First-principles data

When tetragonal (P42/nmc) HfO2 with Tb on 12.5% of the cation sites and compensating vacancies on 3.12% of the O sites (stress-free, one quasi-random Hf28Tb4O62 cell) is calculated with HSE06 hybrid DFT (remark: not checked against measurements; the tetragonal cell is distorted, and is tetragonal only on average), the shortest lattice parameter of the pseudocubic cell is 5.124 Å, the intermediate-length cell edge in the pseudocubic setting is 5.128 Å and the longest pseudocubic axis is 5.146 Å.

When Ca-doped monoclinic Hf0.5Zr0.5O2 (P21/c) with Ca on 6.25% of cation sites and charge-compensating vacancies on 3.12% of O sites (zero stress, one Hf15Zr15Ca2O62 special quasirandom structure (SQS)) is calculated with r2SCAN meta-GGA (remark: not checked against measurements), the shortest lattice parameter of the pseudocubic cell is 5.148 Å, the intermediate-length cell edge in the pseudocubic setting is 5.221 Å and the longest pseudocubic axis is 5.322 Å.

We ran r2SCAN+rVV10 on HfO2 with the antipolar Pbca structure (film constrained in plane to the (111) net of the polar phase, biaxially strained by 0%, in its own energetically favored orientation) (remark: not checked against measurements) and found that its shortest lattice parameter of the pseudocubic cell is 5.001 Å, its intermediate-length cell edge in the pseudocubic setting is 5.047 Å and its longest pseudocubic axis is 5.224 Å.

We ran DFT-LDA on Y-doped tetragonal (P42/nmc) Hf0.5Zr0.5O2 with Y on 6.25% of cation sites and compensating vacancies on 1.56% of O sites (epitaxially strained to the (111) plane of the polar phase at -1% biaxial strain, in its own lowest-energy orientation, single Hf15Zr15Y2O63 SQS) (remark: not checked against measurements) and found that its shortest lattice parameter of the pseudocubic cell is 5.033 Å, its intermediate-length cell edge in the pseudocubic setting is 5.041 Å and its longest pseudocubic axis is 5.077 Å.

We ran r2SCAN meta-GGA on antipolar orthorhombic Pbca Hf0.5Zr0.5O2 with cation fractions of 12.5% yttrium and 12.5% niobium (zero stress, one Hf12Zr12Y4Nb4O64 special quasirandom structure (SQS)) (remark: not checked against measurements) and found that its shortest lattice parameter of the pseudocubic cell is 5.042 Å, its intermediate-length cell edge in the pseudocubic setting is 5.103 Å and its longest pseudocubic axis is 5.258 Å.

When the nonpolar orthorhombic Pbcn polymorph of Hf0.5Zr0.5O2 at an Si cation fraction of 18.8% (zero stress, one Hf13Zr13Si6O64 special quasirandom structure (SQS)) is calculated with DFT (PBEsol) (remark: not checked against measurements), the shortest lattice parameter of the pseudocubic cell is 4.861 Å, the intermediate-length cell edge in the pseudocubic setting is 5.045 Å and the longest pseudocubic axis is 5.373 Å.

When polar orthorhombic (Pca21) HfO2 with Ba on 3.12% of the cation sites and compensating vacancies on 1.56% of the O sites (clamped to the polar phase's (001) plane at 0% biaxial strain, in its own lowest orientation, one quasi-random Hf31BaO63 cell) is calculated with r2SCAN+rVV10 (remark: not checked against measurements), the shortest lattice parameter of the pseudocubic cell is 5.019 Å, the intermediate-length cell edge in the pseudocubic setting is 5.071 Å and the longest pseudocubic axis is 5.253 Å.

When the antipolar Pbca polymorph of ZrO2 co-substituted with gadolinium (6.25% of metal sites) and gallium (6.25% of metal sites) and compensated by oxygen vacancies (3.12% of oxygen sites) (zero stress, one Zr28Gd2Ga2O62 special quasirandom structure (SQS)) is calculated with r2SCAN meta-GGA (remark: not checked against measurements), the shortest lattice parameter of the pseudocubic cell is 5.079 Å, the intermediate-length cell edge in the pseudocubic setting is 5.130 Å and the longest pseudocubic axis is 5.226 Å.

We ran DFT (PBEsol) on Si:Hf0.5Zr0.5O2 in the antipolar Pbca phase, 6.25 cation% Si (epitaxially strained to the (111) plane of the polar phase at +2% biaxial strain, in its own lowest-energy orientation, single Hf15Zr15Si2O64 SQS) (remark: not checked against measurements) and found that its shortest lattice parameter of the pseudocubic cell is 5.057 Å, its intermediate-length cell edge in the pseudocubic setting is 5.088 Å and its longest pseudocubic axis is 5.251 Å.

We ran r2SCAN meta-GGA on Be-doped tetragonal (P42/nmc) HfO2 with Be on 3.12% of cation sites and compensating vacancies on 1.56% of O sites (epitaxially strained to the (111) plane of the polar phase at 0% biaxial strain, in its own lowest-energy orientation, single Hf31BeO63 SQS) (remark: not checked against measurements; the tetragonal cell is distorted, and is tetragonal only on average; the atoms moved further after the cell was relaxed, which leaves some stress) and found that its shortest lattice parameter of the pseudocubic cell is 5.058 Å, its intermediate-length cell edge in the pseudocubic setting is 5.076 Å and its longest pseudocubic axis is 5.183 Å.

When m-phase HfO2 (P21/c) containing barium at 6.25% and molybdenum at 6.25% of all cations (zero stress, one Hf28Ba2Mo2O64 special quasirandom structure (SQS)) is calculated with DFT-LDA (remark: not checked against measurements), the shortest lattice parameter of the pseudocubic cell is 5.094 Å, the intermediate-length cell edge in the pseudocubic setting is 5.184 Å and the longest pseudocubic axis is 5.245 Å.

We ran r2SCAN+rVV10 on Mg-doped monoclinic Hf0.5Zr0.5O2 (P21/c) with Mg on 3.12% of cation sites and charge-compensating vacancies on 1.56% of O sites (epitaxially strained to the (001) plane of the polar phase at -2% biaxial strain, in its own lowest-energy orientation, single Zr16Hf15MgO63 SQS) (remark: not checked against measurements) and found that its shortest lattice parameter of the pseudocubic cell is 4.937 Å, its intermediate-length cell edge in the pseudocubic setting is 5.137 Å and its longest pseudocubic axis is 5.351 Å.

When the P21/c phase of ZrO2 (film constrained in plane to the (101) net of the polar phase, biaxially strained by +2%, in its own energetically favored orientation) is calculated with DFT-LDA (remark: not checked against measurements), the shortest lattice parameter of the pseudocubic cell is 4.993 Å, the intermediate-length cell edge in the pseudocubic setting is 5.056 Å and the longest pseudocubic axis is 5.117 Å.

When antipolar orthorhombic (Pbca) ZrO2 with Ti on 37.5% of the cation sites (stress-free, one quasi-random Zr20Ti12O64 cell) is calculated with DFT-LDA (remark: not checked against measurements), the shortest lattice parameter of the pseudocubic cell is 4.855 Å, the intermediate-length cell edge in the pseudocubic setting is 4.924 Å and the longest pseudocubic axis is 5.100 Å.

When the tetragonal polymorph of ZrO2 (P42/nmc) with cerium replacing 12.5% of the host cations (zero stress, one Zr28Ce4O64 special quasirandom structure (SQS)) is calculated with DFT-LDA, the shortest lattice parameter of the pseudocubic cell is 5.073 Å, the intermediate-length cell edge in the pseudocubic setting is 5.079 Å and the longest pseudocubic axis is 5.131 Å.

We ran DFT-LDA on antipolar o-ZrO2 (Pbca) with 3.12% Mg cation substitution compensated by 1.56% vacancies on the O sublattice (epitaxially strained to the (111) plane of the polar phase at +2% biaxial strain, in its own lowest-energy orientation, single Zr31MgO63 SQS) (remark: not checked against measurements) and found that its shortest lattice parameter of the pseudocubic cell is 5.041 Å, its intermediate-length cell edge in the pseudocubic setting is 5.074 Å and its longest pseudocubic axis is 5.254 Å.

When tetragonal (P42/nmc) Hf0.75Zr0.25O2 with uncompensated vacancies on 4.69% of the O sites (stress-free, one quasi-random Hf24Zr8O61 cell) is calculated with r2SCAN meta-GGA (remark: not checked against measurements), the shortest lattice parameter of the pseudocubic cell is 5.068 Å, the intermediate-length cell edge in the pseudocubic setting is 5.074 Å and the longest pseudocubic axis is 5.197 Å.

We ran DFT-LDA on ZrO2, tetragonal, S.G. P42/nmc, cation sites 6.25% Y and 6.25% Nb (zero stress, one Zr28Y2Nb2O64 special quasirandom structure (SQS)) (remark: not checked against measurements) and found that its shortest lattice parameter of the pseudocubic cell is 5.036 Å, its intermediate-length cell edge in the pseudocubic setting is 5.062 Å and its longest pseudocubic axis is 5.101 Å.

We ran r2SCAN meta-GGA on Ga-doped tetragonal (P42/nmc) Hf0.5Zr0.5O2 with Ga on 6.25% of cation sites and compensating vacancies on 1.56% of O sites (epitaxially strained to the (001) plane of the polar phase at -3% biaxial strain, in its own lowest-energy orientation, single Hf15Zr15Ga2O63 SQS) (remark: not checked against measurements; the tetragonal cell has distorted in this method) and found that its shortest lattice parameter of the pseudocubic cell is 4.887 Å, its intermediate-length cell edge in the pseudocubic setting is 5.106 Å and its longest pseudocubic axis is 5.288 Å.

We ran r2SCAN meta-GGA on m-phase Hf0.5Zr0.5O2 (P21/c) containing aluminum at 12.5% and tungsten at 6.25% of all cations (zero stress, one Hf13Zr13Al4W2O64 special quasirandom structure (SQS)) (remark: not checked against measurements) and found that its shortest lattice parameter of the pseudocubic cell is 5.087 Å, its intermediate-length cell edge in the pseudocubic setting is 5.100 Å and its longest pseudocubic axis is 5.333 Å.

When scandium-doped Hf0.5Zr0.5O2 in the polar Pca2_1 phase, Sc on 6.25% of cation sites with compensating V_O on 1.56% of O sites (epitaxially strained to the (001) plane of the polar phase at +1% biaxial strain, in its own lowest-energy orientation, single Hf15Zr15Sc2O63 SQS) is calculated with r2SCAN meta-GGA (remark: not checked against measurements), the shortest lattice parameter of the pseudocubic cell is 5.029 Å, the intermediate-length cell edge in the pseudocubic setting is 5.101 Å and the longest pseudocubic axis is 5.309 Å.

When the tetragonal polymorph of Hf0.5Zr0.5O2 (P42/nmc) with germanium replacing 6.25% of the host cations (epitaxially strained to the (111) plane of the polar phase at 0% biaxial strain, in its own lowest-energy orientation, single Hf15Zr15Ge2O64 SQS) is calculated with DFT-LDA (remark: not checked against measurements), the shortest lattice parameter of the pseudocubic cell is 5.000 Å, the intermediate-length cell edge in the pseudocubic setting is 5.018 Å and the longest pseudocubic axis is 5.128 Å.

We ran DFT (PBEsol) on aluminum-doped HfO2 in the polar Pca2_1 phase, Al on 6.25% of cation sites with compensating V_O on 1.56% of O sites (epitaxially strained to the (001) plane of the polar phase at +2% biaxial strain, in its own lowest-energy orientation, single Hf30Al2O63 SQS) (remark: not checked against measurements) and found that its shortest lattice parameter of the pseudocubic cell is 4.943 Å, its intermediate-length cell edge in the pseudocubic setting is 5.098 Å and its longest pseudocubic axis is 5.323 Å.

We ran r2SCAN meta-GGA on m-phase HfO2 (P21/c) containing indium at 6.25% and tantalum at 6.25% of all cations (zero stress, one Hf28In2Ta2O64 special quasirandom structure (SQS)) (remark: not checked against measurements) and found that its shortest lattice parameter of the pseudocubic cell is 5.111 Å, its intermediate-length cell edge in the pseudocubic setting is 5.177 Å and its longest pseudocubic axis is 5.295 Å.